Within r2SCAN with HSE06 band edges, O vacancy in V2O5 in Cc (site 4a at 0.52 0.16 0.02, in the growth that favours it most) (remark: further charges may be stable) is found to have a formation energy for EF in the middle of the band gap of -1.16 eV.
Zn on the Cd site in orthorhombic ordered Cd0.5Zn0.5O in Pna21 (in the growth that favours it most) was studied in r2SCAN with HSE06 band edges, where its formation energy for EF in the middle of the band gap equals -0.07 eV.